{"compound": "reaction Rh(EtCp)(cod)* + O* → Rh(EtCp)* + cyclo[CH(O)CH2CH2CHCHCH2CH2CH]* on Rh(211)", "system": "cod: 1,5-cyclooctadiene", "method": "harmonic transition-state theory on r2SCAN+rVV10//rev-vdW-DF2", "remark": "the same calculation in rev-vdW-DF2 missed its lab check on barriers; an adsorbate's ring lies on the surface, and has nearly left its metal; the barrier may be far too high, as the path may not begin at the reactant's lowest pose; only an estimate, as no saddle converged; the slab's lower magnetic state isn't used", "log10 of the forward rate constant in s⁻¹ (200 °C, per site at unit coverages)": -9.5, "log10 of the forward rate constant in s⁻¹ (300 °C, per site at unit coverages)": -5.7, "log10 of the forward rate constant in s⁻¹ (400 °C, per site at unit coverages)": -3.1, "log10 of the backward rate constant in s⁻¹ (300 °C, per site at unit coverages)": -13.5}
{"compound": "dissociation of adsorbed SiHCl₃ into SiCl₃* and H* on Si-terminated TaSi₂(101̄2) bearing 7.9 CH₃O per nm²", "system": "slab cell with a surface area of 1.53 nm²", "method": "harmonic transition-state theory on rev-vdW-DF2", "remark": "this method missed its lab check on clean surfaces' barriers; the surface itself rearranges; the layer rearranges into a lower form than its reference; an adsorbed state may be short-lived; the layer has a lower arrangement that the search missed; counts from the reactant's rearranged layer; the search may have missed a lower arrangement of the layer; may include a further rebuilding of the surface; the barrier may be too low, as DFT didn't follow the whole path; may be too fast, as any rise to the separated fragments isn't counted", "log10 of the forward rate constant in s⁻¹ (200 °C)": 7.9, "log10 of the forward rate constant in s⁻¹ (300 °C)": 8.8, "log10 of the forward rate constant in s⁻¹ (400 °C)": 9.5}
{"compound": "HCOOH* dissociation to CHOH* and O* on the Ir(111) surface with 1.9 preadsorbed EtCp ligands per nm²", "system": "slab cell with a surface area of 1.61 nm²", "method": "harmonic transition-state theory on rev-vdW-DF2", "remark": "this method missed its lab check on clean surfaces' barriers", "log10 of the forward rate constant in s⁻¹ (200 °C)": 2.2, "log10 of the forward rate constant in s⁻¹ (300 °C)": 3.6, "log10 of the forward rate constant in s⁻¹ (400 °C)": 4.6, "log10 of the backward rate constant in s⁻¹ (300 °C, per site at unit coverages)": 6.9}
{"compound": "reaction Zr(N(CH3)2)3(Cp)* → Zr(cyclo[CCHCHCHCH])(N(CH3)2)3* + H* on Si-terminated ZrSi2(021) (axes c < a < b)", "method": "harmonic transition-state theory on r2SCAN+rVV10//rev-vdW-DF2", "remark": "the same calculation in rev-vdW-DF2 missed its lab check on barriers", "log10 of the forward rate constant in s⁻¹ (200 °C)": 6.6, "log10 of the forward rate constant in s⁻¹ (300 °C)": 7.3, "log10 of the forward rate constant in s⁻¹ (400 °C)": 7.9, "log10 of the backward rate constant in s⁻¹ (300 °C, per site at unit coverages)": -2.5, "log10 of the reaction probability per collision from the gas (300 °C)": -0.8}
{"compound": "*RuOF₄ → *RuF₄ + *O on Ru(0001) predosed with zinc to 15.7 atoms nm⁻²", "system": "slab cell with a surface area of 1.02 nm²", "method": "harmonic transition-state theory on rev-vdW-DF2", "remark": "this method missed its lab check on clean surfaces' barriers; an adsorbed state may be short-lived; the barrier may be far too high, as the path may not begin at the reactant's lowest pose; may be too fast, as any rise to the separated fragments isn't counted", "log10 of the forward rate constant in s⁻¹ (200 °C)": 7.1, "log10 of the forward rate constant in s⁻¹ (300 °C)": 7.9, "log10 of the forward rate constant in s⁻¹ (400 °C)": 8.4}
{"compound": "the reaction HfCp2(NH)* + H* → HfCp(NH)* + CpH* on Hf/N-terminated HfN(100)", "method": "harmonic transition-state theory on RPBE//rev-vdW-DF2", "remark": "an adsorbate's ring lies on the surface, and has nearly left its metal; the saddle is only one stage's, and another may be higher; the barrier may be far too high, as the path may not begin at the reactant's lowest pose; DFT didn't follow the whole path", "log10 of the forward rate constant in s⁻¹ (200 °C, per site at unit coverages)": -6.7, "log10 of the forward rate constant in s⁻¹ (300 °C, per site at unit coverages)": -3.3, "log10 of the forward rate constant in s⁻¹ (400 °C, per site at unit coverages)": -0.9}
{"compound": "reaction Hf(CH3O)(MeCp)2* → Hf(MeCp)2* + CH3O* on Si-terminated HfSi(210) (axes b < c < a)", "method": "harmonic transition-state theory on r2SCAN+rVV10//rev-vdW-DF2", "remark": "the same calculation in rev-vdW-DF2 missed its lab check on barriers", "log10 of the forward rate constant in s⁻¹ (200 °C)": -0.5, "log10 of the forward rate constant in s⁻¹ (300 °C)": 2.0, "log10 of the forward rate constant in s⁻¹ (400 °C)": 3.7, "log10 of the backward rate constant in s⁻¹ (300 °C, per site at unit coverages)": 9.0}
{"compound": "reaction Ru(dmbd)(CO)3* → Ru(CH3C(CH2)C(CH2)CH2)(CO)3* + H* on Al-terminated RuAl(100) precovered with 6.2 CH3 per nm²", "system": "1.61 nm² cell, dmbd: 2,3-dimethylbutadiene", "method": "harmonic transition-state theory on RPBE//rev-vdW-DF2", "remark": "the barrier may be too high, as the path starts above the reactants' lowest state; may be too fast, as any rise to the separated fragments isn't counted; the reactant is unbound in this method, so this means little", "log10 of the forward rate constant in s⁻¹ (200 °C)": -34.0, "log10 of the forward rate constant in s⁻¹ (300 °C)": -26.3, "log10 of the forward rate constant in s⁻¹ (400 °C)": -20.9}
{"compound": "surface reaction Pt(CH₂CHCH₂)₂_ads → Pt(CH₂CHCH₂)(CH₂CHCH)_ads + H_ads on single-crystal Pt(111)", "method": "harmonic transition-state theory on RPBE//rev-vdW-DF2", "log10 of the forward rate constant in s⁻¹ (200 °C)": 4.5, "log10 of the forward rate constant in s⁻¹ (300 °C)": 6.1, "log10 of the forward rate constant in s⁻¹ (400 °C)": 7.2, "log10 of the backward rate constant in s⁻¹ (300 °C, per site at unit coverages)": 5.4, "log10 of the reaction probability per collision from the gas (300 °C)": -2.5}
{"compound": "transfer of one chlorine atom from SiH₂Cl₂* to the surface, leaving SiH₂Cl*, on CoSi(100) (Co/Si-terminated, 3.4 preadsorbed CO/nm²)", "system": "slab cell with a surface area of 1.17 nm²", "method": "harmonic transition-state theory on RPBE//rev-vdW-DF2", "remark": "the barrier may be too high, as the path starts above the reactants' lowest state", "log10 of the forward rate constant in s⁻¹ (200 °C)": 4.9, "log10 of the forward rate constant in s⁻¹ (300 °C)": 6.3, "log10 of the forward rate constant in s⁻¹ (400 °C)": 7.3, "log10 of the backward rate constant in s⁻¹ (300 °C, per site at unit coverages)": 5.3, "log10 of the reaction probability per collision from the gas (300 °C, if the layer doesn't block it)": -5.0}
{"compound": "reaction AlCl3* → AlCl2* + Cl* on Al-terminated γ-TiAl(110) precovered with 4.4 N(CH3)2 per nm²", "system": "slab cell with a surface area of 1.37 nm²", "method": "harmonic transition-state theory on r2SCAN+rVV10//rev-vdW-DF2", "remark": "the same calculation in rev-vdW-DF2 missed its lab check on clean surfaces' barriers; the surface itself rearranges; the layer rearranges into a higher form than its reference, and a lower one may exist; the saddle has no imaginary mode on a rigid slab; the slab's lower magnetic state isn't used; may be too fast, as any rise to the separated fragments isn't counted", "log10 of the forward rate constant in s⁻¹ (200 °C)": 9.4, "log10 of the forward rate constant in s⁻¹ (300 °C)": 9.8, "log10 of the forward rate constant in s⁻¹ (400 °C)": 10.2}
{"compound": "reaction Al(CH₃)₃Cl* + Cu* → Al(CH₃)₂Cl* + Cu(CH₃)* on Al/Cu-terminated η2-CuAl(001) (axes b < c < a)", "method": "harmonic transition-state theory on rev-vdW-DF2", "remark": "this method missed its lab check on barriers", "log10 of the forward rate constant in s⁻¹ (200 °C, per site at unit coverages)": 7.5, "log10 of the forward rate constant in s⁻¹ (300 °C, per site at unit coverages)": 8.6, "log10 of the forward rate constant in s⁻¹ (400 °C, per site at unit coverages)": 9.4, "log10 of the backward rate constant in s⁻¹ (300 °C, per site at unit coverages)": 2.0}
{"compound": "dissociation of adsorbed Si₃H₈ into SiH₃SiHSiH₃* and H* on Si-terminated NiSi₂(111) bearing 1.7 PF₃ per nm²", "system": "slab cell with a surface area of 1.15 nm²", "method": "harmonic transition-state theory on rev-vdW-DF2", "remark": "this method missed its lab check on clean surfaces' barriers", "log10 of the forward rate constant in s⁻¹ (200 °C)": 6.5, "log10 of the forward rate constant in s⁻¹ (300 °C)": 7.5, "log10 of the forward rate constant in s⁻¹ (400 °C)": 8.2, "log10 of the reaction probability per collision from the gas (300 °C, if the layer doesn't block it)": -3.9}
{"compound": "surface step SiCl₄* → SiCl₃* + Cl* on the Ni termination of δ-Ni₂Si(100) (cell axes b < a < c) covered beforehand with 2.9 PF₃ per nm²", "system": "slab cell with a surface area of 1.05 nm²", "method": "harmonic transition-state theory on r2SCAN+rVV10//rev-vdW-DF2", "remark": "the same calculation in rev-vdW-DF2 missed its lab check on clean surfaces' barriers; the layer rearranges into a higher form than its reference, and a lower one may exist; the saddle is mainly another motion than the bond's breaking", "log10 of the forward rate constant in s⁻¹ (200 °C)": 6.8, "log10 of the forward rate constant in s⁻¹ (300 °C)": 7.7, "log10 of the forward rate constant in s⁻¹ (400 °C)": 8.4, "log10 of the backward rate constant in s⁻¹ (300 °C, per site at unit coverages)": -4.4}
{"compound": "reaction Mo(PhEt)2* → Mo(cyclo[C(CHCH3)CHCHCHCHCH])(PhEt)* + H* on Mo(321)", "system": "PhEt: ethylbenzene", "method": "harmonic transition-state theory on optB88-vdW//rev-vdW-DF2", "remark": "the same calculation in rev-vdW-DF2 missed its lab check on barriers; an adsorbate's ring lies on the surface, and has nearly left its metal", "log10 of the forward rate constant in s⁻¹ (200 °C)": 8.4, "log10 of the forward rate constant in s⁻¹ (300 °C)": 9.1, "log10 of the forward rate constant in s⁻¹ (400 °C)": 9.6}
{"compound": "the reaction CH3N(CH2)CH2CH2N* → CH2N(CH2)CH2CH2N* + H* on Al-terminated Ni2Al3(10-11)", "method": "harmonic transition-state theory on RPBE//rev-vdW-DF2", "log10 of the forward rate constant in s⁻¹ (200 °C)": -3.9, "log10 of the forward rate constant in s⁻¹ (300 °C)": -1.0, "log10 of the forward rate constant in s⁻¹ (400 °C)": 1.1, "log10 of the backward rate constant in s⁻¹ (300 °C, per site at unit coverages)": -2.9}
{"compound": "decomposition of adsorbed CH₃CHCH₂ to adsorbed CH₃CHCH and adsorbed H on silicon-terminated CoSi₂(111) with 16.1 preadsorbed silicon atoms per square nanometer", "system": "slab cell with a surface area of 1.12 nm²", "method": "harmonic transition-state theory on rev-vdW-DF2", "remark": "this method missed its lab check on clean surfaces' barriers; the barrier may be too high, as the path starts above the reactants' lowest state", "log10 of the forward rate constant in s⁻¹ (200 °C)": -1.8, "log10 of the forward rate constant in s⁻¹ (300 °C)": 1.1, "log10 of the forward rate constant in s⁻¹ (400 °C)": 3.1, "log10 of the backward rate constant in s⁻¹ (300 °C, per site at unit coverages)": 1.4, "log10 of the reaction probability per collision from the gas (300 °C)": -6.7}
{"compound": "W(CH₃)Cl₅(ads) → WCl₅(ads) + CH₃(ads) on W(110)", "method": "harmonic transition-state theory on rev-vdW-DF2", "remark": "this method missed its lab check on barriers; the path may rise further; the barrier may be far too high, as the path may not begin at the reactant's lowest pose; only an estimate, as no saddle converged", "log10 of the forward rate constant in s⁻¹ (200 °C)": 9.6, "log10 of the forward rate constant in s⁻¹ (300 °C)": 10.3, "log10 of the forward rate constant in s⁻¹ (400 °C)": 10.9, "log10 of the backward rate constant in s⁻¹ (300 °C, per site at unit coverages)": -18.6}
{"compound": "reaction ScI3* + Al* → ScI2* + AlI* on Al/Sc-terminated Al3Sc(111) precovered with 16.4 Al per nm²", "system": "slab cell with a surface area of 1.16 nm²", "method": "harmonic transition-state theory on RPBE//rev-vdW-DF2", "remark": "the surface itself rearranges; the layer rearranges into a lower form than its reference; an adsorbed state may be short-lived; a lower minimum lies just before the saddle; may be too fast, as any rise to the separated fragments isn't counted", "log10 of the forward rate constant in s⁻¹ (200 °C, per site at unit coverages)": 5.6, "log10 of the forward rate constant in s⁻¹ (300 °C, per site at unit coverages)": 6.8, "log10 of the forward rate constant in s⁻¹ (400 °C, per site at unit coverages)": 7.6}
{"compound": "elementary reaction Si₃H₈* → SiH₃SiH₂SiH₂* + H* on Si-terminated WSi₂(112) (tetragonal phase) at a preadsorbed Si coverage of 14.5 nm⁻²", "system": "slab cell with a surface area of 1.24 nm²", "method": "harmonic transition-state theory on optB88-vdW//rev-vdW-DF2", "remark": "the same calculation in rev-vdW-DF2 missed its lab check on clean surfaces' barriers; the surface itself rearranges; the layer rearranges into a lower form than its reference; an adsorbed state may be short-lived; the barrier may be far too high, as the path may not begin at the reactant's lowest pose; the search may have missed a lower arrangement of the layer", "log10 of the forward rate constant in s⁻¹ (200 °C)": 4.5, "log10 of the forward rate constant in s⁻¹ (300 °C)": 5.7, "log10 of the forward rate constant in s⁻¹ (400 °C)": 6.6}
{"compound": "Ni(iPr-amd)2* -> Ni(CH₃CH(CH₂)NC(CH₃)NCH(CH₃)CH₃)(iPr-amd)* + H* on NiAl(110) (Al/Ni termination) precovered with 1.8 CH₃CH(CH₂)CH₃ per nm²", "system": "1.64 nm² cell, iPr-amd: N,N'-diisopropylacetamidinate", "method": "harmonic transition-state theory on rev-vdW-DF2", "remark": "this method missed its lab check on clean surfaces' barriers; may be too fast, as any rise to the separated fragments isn't counted", "log10 of the forward rate constant in s⁻¹ (200 °C)": 3.6, "log10 of the forward rate constant in s⁻¹ (300 °C)": 5.2, "log10 of the forward rate constant in s⁻¹ (400 °C)": 6.3}
{"compound": "decomposition of adsorbed Ta(CH₃)₂(NH₂)Cl₂ to adsorbed Ta(CH₃)₂(NH)Cl₂ and adsorbed H on the nitrogen-terminated (101̄1) face of ε-TaN", "method": "harmonic transition-state theory on rev-vdW-DF2", "remark": "this method missed its lab check on barriers; a bond is so stretched that an adsorbate may be little more than its pieces; the barrier may be far too high, as the path may not begin at the reactant's lowest pose", "log10 of the forward rate constant in s⁻¹ (200 °C)": 1.4, "log10 of the forward rate constant in s⁻¹ (300 °C)": 3.8, "log10 of the forward rate constant in s⁻¹ (400 °C)": 5.4}
{"compound": "NH₃* + I* → NH₂* + HI* on Al-terminated D0₂₃-ZrAl₃(110)", "method": "harmonic transition-state theory on RPBE//rev-vdW-DF2", "log10 of the forward rate constant in s⁻¹ (200 °C, per site at unit coverages)": -7.6, "log10 of the forward rate constant in s⁻¹ (300 °C, per site at unit coverages)": -4.2, "log10 of the forward rate constant in s⁻¹ (400 °C, per site at unit coverages)": -1.8, "log10 of the backward rate constant in s⁻¹ (300 °C, per site at unit coverages)": 4.7}
{"compound": "decomposition of MoO₂I* into MoOI* and O* over the Mo/Si-terminated (110) facet of MoSi₂ in its tetragonal phase", "method": "harmonic transition-state theory on RPBE//rev-vdW-DF2", "log10 of the forward rate constant in s⁻¹ (200 °C)": 6.7, "log10 of the forward rate constant in s⁻¹ (300 °C)": 7.7, "log10 of the forward rate constant in s⁻¹ (400 °C)": 8.4, "log10 of the backward rate constant in s⁻¹ (300 °C, per site at unit coverages)": 7.4}